[r2SCAN-D4//ωB97X-D3(BJ)] reactant complex (RC) for gas-phase formation of MoO(OB(OSiH3)2)(OH)Br2 from MoO2Br2 and B(OH)(OSiH3)2, singlet; second reactant: a molecular model of boron's hydroxyl; surface modeled: silica (remark: not checked against measurements): H − H(separated reactants) at 298 K = -23.5 kJ mol⁻¹
[r2SCAN-D4//ωB97X-D3(BJ)] pre-reactive complex in the gas-phase reaction of WCl5 with Si(NH2)(OSiH3)3 to give W(NH2)Cl4 and SiCl(OSiH3)3, doublet; second reactant: a molecular model of an amino group on oxide; surface modeled: silicon oxynitride (remark: not checked against measurements; strong spin-orbit coupling is left out): H − H(separated reactants) at 298 K = -106.9 kJ mol⁻¹
[PW6B95-D3(BJ)//ωB97X-D3(BJ)] the reactant complex of the gas-phase oxidative addition RhCl(CO)2 + NH3 → RhH(NH2)Cl(CO)2, singlet (remark: not checked against measurements): H − H(separated reactants) at 298 K = -146.7 kJ mol⁻¹
[PW6B95-D3(BJ)//ωB97X-D3(BJ)] product complex of the gas-phase protolysis MoF6 + (CH3)2NNH2 → Mo(CH3N(CH3)NH)F5 + HF, spin singlet (remark: not checked against measurements): H − H(separated reactants) at 298 K = -101.2 kJ mol⁻¹
[PW6B95-D3(BJ)//ωB97X-D3(BJ)] pre-reactive complex in the gas-phase insertion reaction of RhCl(PF3)2 with SiH2 to give Rh(SiH2Cl)(PF3)2, spin singlet (remark: not checked against measurements): H − H(separated reactants) at 298 K = -230.2 kJ mol⁻¹
[ωB97M-V//ωB97X-D3(BJ)] intermediate of the gas-phase ligand exchange Cu(iPr-amd) + AlCl3 → CuCl + Al(iPr-amd)Cl2, singlet, with both the old and the new bonds; iPr-amd: N,N'-diisopropylacetamidinate (remark: not checked against measurements): H − H(separated reactants) at 298 K = -289.4 kJ mol⁻¹
[r2SCAN-D4//ωB97X-D3(BJ)] encounter complex of CuCl and HCl en route to the oxidative-addition product CuHCl2 in the gas phase, spin singlet (remark: not checked against measurements): H − H(separated reactants) at 298 K = -98.9 kJ mol⁻¹
[PW6B95-D3(BJ)//ωB97X-D3(BJ)] reaction intermediate of CuCl + BH3 → CuH + BH2Cl (ligand exchange, gas phase), singlet, both breaking and forming bonds present (remark: not checked against measurements): H − H(separated reactants) at 298 K = -103.8 kJ mol⁻¹
[r2SCAN-D4//ωB97X-D3(BJ)] product complex of the gas-phase protolysis Ir(EtCp)(chd) + N2H4 → Ir(NH2NH)(chd) + EtCpH, singlet; EtCpH: 1-ethylcyclopentadiene, chd: 1,3-cyclohexadiene (remark: not checked against measurements): H − H(separated reactants) at 298 K = 55.1 kJ mol⁻¹
[PBE0-D3(BJ)//ωB97X-D3(BJ)] reactant complex of the gas-phase oxidative addition RhCp + CH4 → RhH(CH3)Cp, triplet spin state (remark: not checked against measurements): H − H(separated reactants) at 298 K = -43.5 kJ mol⁻¹
[ωB97M-V//ωB97X-D3(BJ)] product complex (PC) for the ligand exchange CoCl2(g) + Al(CH3)3(g) → Co(CH3)Cl(g) + Al(CH3)2Cl(g), spin quartet (remark: not checked against measurements): H − H(separated reactants) at 298 K = -148.4 kJ mol⁻¹
[r2SCAN-D4//ωB97X-D3(BJ)] product complex of the gas-phase reaction Zr(N(CH3)2)4 + HOSiH2OSiH2OH → Zr(OSiH2OSiH2OH)(N(CH3)2)3 + HN(CH3)2, singlet; path: proton relay through the neighboring OH; second reactant: a molecular model of a pair of neighbouring silanols; surface modeled: silica (remark: not checked against measurements): H − H(separated reactants) at 298 K = -177.6 kJ mol⁻¹
[ωB97M-V//ωB97X-D3(BJ)] product complex (PC) for the ligand exchange InF3(g) + AlI3(g) → InF2I(g) + AlFI2(g), spin singlet (remark: not checked against measurements): H − H(separated reactants) at 298 K = -349.5 kJ mol⁻¹
[ωB97M-V//ωB97X-D3(BJ)] reactant complex of the gas-phase oxidative addition NbCp(CO)3 + HCl → NbHCpCl(CO)3, spin singlet (remark: not checked against measurements): H − H(separated reactants) at 298 K = -49.5 kJ mol⁻¹
[ωB97M-V//ωB97X-D3(BJ)] reaction intermediate of YCl3 + AlH3 → YHCl2 + AlH2Cl (ligand exchange, gas phase), singlet, both breaking and forming bonds present (remark: not checked against measurements): H − H(separated reactants) at 298 K = -146.1 kJ mol⁻¹
[PW6B95-D3(BJ)//ωB97X-D3(BJ)] entrance-channel complex of the gas-phase RhCl3 + CH3OH → Rh(CH3O)Cl2 + HCl protolysis, spin singlet (remark: not checked against measurements; a ground state's spin is unsure): H − H(separated reactants) at 298 K = -98.5 kJ mol⁻¹
[ωB97M-V//ωB97X-D3(BJ)] pre-reactive complex in the gas-phase insertion reaction of AlCl3 with SiF2 to give Al(SiClF2)Cl2, spin singlet (remark: not checked against measurements): H − H(separated reactants) at 298 K = -84.8 kJ mol⁻¹
[PBE0-D3(BJ)//ωB97X-D3(BJ)] reaction intermediate of TiI4 + BCl3 → TiClI3 + BCl2I (ligand exchange, gas phase), singlet, both breaking and forming bonds present (remark: not checked against measurements): H − H(separated reactants) at 298 K = 27.6 kJ mol⁻¹
[ωB97M-V//ωB97X-D3(BJ)] product complex (PC) for the ligand exchange NbCl5(g) + AlH(CH3)2(g) → NbHCl4(g) + Al(CH3)2Cl(g), spin singlet (remark: not checked against measurements): H − H(separated reactants) at 298 K = -151.8 kJ mol⁻¹
[PBE0-D3(BJ)//ωB97X-D3(BJ)] product complex (PC) for the ligand exchange Ga(C2H5)3(g) + Si2H6(g) → GaH(C2H5)2(g) + CH3CH2SiH2SiH3(g), spin singlet (remark: not checked against measurements): H − H(separated reactants) at 298 K = -40.8 kJ mol⁻¹
[PW6B95-D3(BJ)//ωB97X-D3(BJ)] pre-reactive complex in the gas-phase insertion reaction of MoOCl4 with SiF2 to give MoO(SiClF2)Cl3, spin singlet (remark: not checked against measurements): H − H(separated reactants) at 298 K = -34.4 kJ mol⁻¹
[r2SCAN-D4//ωB97X-D3(BJ)] the reactant complex of the gas-phase insertion CuI + SiH2 → Cu(SiH2I), singlet (remark: not checked against measurements): H − H(separated reactants) at 298 K = -223.7 kJ mol⁻¹
[ωB97M-V//ωB97X-D3(BJ)] reactant complex of the gas-phase reaction CoCp(CO) + B(OH)(OSiH3)2 → CoH(OB(OSiH3)2)Cp(CO), triplet; second reactant: a molecular model of boron's hydroxyl; surface modeled: silica (remark: not checked against measurements): H − H(separated reactants) at 298 K = -42.9 kJ mol⁻¹
[PW6B95-D3(BJ)//ωB97X-D3(BJ)] product complex (PC) for the ligand exchange VOCl3(g) + AlH3(g) → VH(O)Cl2(g) + AlH2Cl(g), spin singlet (remark: not checked against measurements): H − H(separated reactants) at 298 K = -164.6 kJ mol⁻¹
[ωB97M-V//ωB97X-D3(BJ)] the reactant complex of the gas-phase ligand exchange NbI5 + BH3 → NbHI4 + BH2I, singlet (remark: not checked against measurements): H − H(separated reactants) at 298 K = -28.0 kJ mol⁻¹
[ωB97M-V//ωB97X-D3(BJ)] pre-reactive complex in the gas-phase insertion reaction of Al(CH3)2Cl with SiF2 to give Al(SiClF2)(CH3)2, spin singlet (remark: not checked against measurements): H − H(separated reactants) at 298 K = -78.3 kJ mol⁻¹
[r2SCAN-D4//ωB97X-D3(BJ)] intermediate species in the vapor-phase oxidative addition RhCl(CO)2 + H2 → RhH2Cl(CO)2, singlet, both breaking and forming bonds present (remark: not checked against measurements): H − H(separated reactants) at 298 K = -38.0 kJ mol⁻¹
[r2SCAN-D4//ωB97X-D3(BJ)] reactant complex of the gas-phase reaction Hf(CH3O)(MeCp)2(CH3) + B(OH)(OSiH3)2 → Hf(OB(OSiH3)2)(MeCp)2(CH3) + CH3OH, singlet; second reactant: a molecular model of boron's hydroxyl; surface modeled: silica (remark: not checked against measurements): H − H(separated reactants) at 298 K = -41.1 kJ mol⁻¹
[r2SCAN-D4//ωB97X-D3(BJ)] reactant adduct in the vapor-phase ligand-exchange step SiH3N(CH3)2 + AlI3 → SiH2IN(CH3)2 + AlHI2, spin singlet (remark: not checked against measurements): H − H(separated reactants) at 298 K = -132.9 kJ mol⁻¹
[PW6B95-D3(BJ)//ωB97X-D3(BJ)] the reactant complex of the gas-phase ligand exchange SiH2Cl2 + AlI3 → SiH2ClI + AlClI2, singlet (remark: not checked against measurements): H − H(separated reactants) at 298 K = -38.4 kJ mol⁻¹
[ωB97M-V//ωB97X-D3(BJ)] entrance-channel complex for gas-phase MoOF4 + Si(OH)(CH3)(OSiH3)2 → MoO(OSi(CH3)(OSiH3)2)F3 + HF, singlet; second reactant: a molecular model of a silanol beside a methyl; surface modeled: a low-k organosilicate (remark: not checked against measurements): H − H(separated reactants) at 298 K = -78.1 kJ mol⁻¹
[PW6B95-D3(BJ)//ωB97X-D3(BJ)] product complex (PC) for the ligand exchange Ti(CH3)Cl3(g) + AlH3(g) → TiH(CH3)Cl2(g) + AlH2Cl(g), spin singlet (remark: not checked against measurements): H − H(separated reactants) at 298 K = -93.0 kJ mol⁻¹